- cubic NW (No. 221), diffusion of interstitial carbon, on the way C takes a site of N and pushes that atom out, at the highest saddle for diffusion in three dimensions, C next to 1 N: DFT-r2SCAN shortest carbon-nitrogen distance 1.38 Å, C offset from the nearest ideal N position 1.43 Å, C hop length 2.00 Å
- orthorhombic MoN (No. 62), diffusion of interstitial carbon, C displacing N from its lattice site at rest, top saddle point for migration within (100), 2 N neighbours of C: DFT-r2SCAN shortest carbon-nitrogen distance 1.43 Å, C offset from the nearest ideal Mo position 1.38 Å, C hop length 1.81 Å